First-principles data

Formula  Symmetry  System  Method  Remark  Result
(1 1 0) InGa2As3 surface  C2221  11.0-Å-thick slab  HSE06  -  computed band gap Eg 1.39 eV
(1 1 0) TiNbCN surface  I41md  6.1-Å-thick slab  PBEsol  -  D(E) averaged from about 0.2 eV below to about 0.2 eV above EF 0.448 states/eV per atom
(1 0 0) LaRh2Si2N surface  I4/mmm  6.0-Å-thick slab  SOGGA  doubtful: it includes the strain energy of another functional's geometry  surface energy 2.06 J/m²
(1 1 0) AuAg surface  Pmma  12.2-Å-thick slab  MACE-MPA-0 (machine-learned potential)  -  surface energy 0.83 J/m²
Ir2NiGe4  C2/m  -  PBEsol  -  wavenumber of the lowest-lying optical phonon at the Brillouin zone centre (negative if imaginary) 94.87 cm^-1
ordered Fr4Hf0.5Zr0.5Te4  Amm2  -  HSE06  -  ρ 5.233 g/cc; average distance from each atom to its closest neighbor 3.285 Å; lattice parameter along the a axis 11.19 Å; b-axis lattice constant 11.18 Å; cell parameter along the c axis 15.60 Å; mean bond length at the Hf site for 4-fold coordination 2.722 Å
MgBeSi2As4  I-4  -  PBEsol  -  cell volume per atom 21.1 Å^3/atom
Ti6AuGa5  Immm  (001) surface, 17.7 Å film  PET-MAD-S 1.6 (machine-learned potential)  -  surface energy 1.77 J/m²
Cd2HgS2Te  Imm2  neutral S-on-Te antisite, 30-atom cell  HSE06  -  computed largest eigenvalue gap in the neighborhood of the Fermi level 0.982 eV; computed energy gap between occupied and unoccupied states 0.982 eV
Ba2LaRuO6  P-1  -  PBEsol+DMFT  not the ground state  largest screened d-shell local moment in the paramagnetic phase 2.394 Bohr magnetons; largest instantaneous d-electron local moment 2.706 Bohr magnetons
Ti2Pt2InBi  Fdd2  Ir substituting for Pt, 1 in 8  r2SCAN0  doubtful: the k-mesh, or the interpolation on it, may be too coarse  computed largest eigenvalue gap in the neighborhood of the Fermi level 1.199 eV
BaAg2GaGe  P4/nmm  neutral silver vacancy (4-fold site), supercell size: 30 atoms  HSE06  -  D(E) averaged from about 0.4 eV below to about 0.4 eV above EF 0.456 states/eV per atom
TaAlSi  P3212  (0001) surface, 6.7 Å film  MS-B86bl  -  vacuum work function 3.86 eV
HfZrB4  P6/mmm  -  HISS+SOC  -  D(E) averaged from about 0.2 eV below to about 0.2 eV above EF 0.091 states/eV per atom
Pt5NiAl9  P3m1  -  r2SCAN+rVV10  -  D(E) averaged from about 0.4 eV below to about 0.4 eV above EF 0.190 states/eV per atom
Cr2InCl6  P-31m  -  SevenNet-0 (machine-learned potential)  -  cell volume per atom 27.9 Å^3/atom
ordered GeS0.375Se0.625  Pm  arsenic on the sulfur site (site 2 of 3), 1/6 substitution  HSE06  -  computed largest eigenvalue gap in the neighborhood of the Fermi level 0.728 eV; computed energy gap between occupied and unoccupied states 0.000 eV
(1 1 0) LiAlTe2 surface  I-42d  11.2-Å-thick slab  r²SCAN  -  surface energy 0.39 J/m²
Zn5CdS5Se  P2  -  PET-OMAD-S (machine-learned potential)  -  G_VRH 29.39 GPa; Young's modulus (Voigt–Reuss–Hill average) 77.41 GPa; ω_max(Γ) of the simulation cell 320.6 cm^-1; E_mix (ref. Zn6S5Se and Cd6S5Se, both C222) 8.274 meV atom⁻¹; Poisson's ratio νH in the Hill approximation 0.317; polycrystalline longitudinal elastic wave velocity vl 4.903 km/s
LaZnPS  R-3m  (11-20) surface, 10.8 Å film  HSE06  -  computed band gap Eg 1.96 eV
La2NbIr4Ge3  P-4m2  neutral La vacancy, 30-atom cell, from the pure elements  r²SCAN  -  formation enthalpy 4.46 eV
ordered Cd1.5Hg2.5BeSTe4  Pm  -  r²SCAN  -  cell volume per atom 30.8 Å^3/atom
YScCuS2Te2O14  P1  -  PBEsol  -  maximum local spin moment 0.594 Bohr magnetons
(1 0 0) ScPd2Cu surface  I4/mmm  6.0-Å-thick slab  PBEsol  doubtful  D(E) averaged from about 0.2 eV below to about 0.2 eV above EF 0.452 states/eV per atom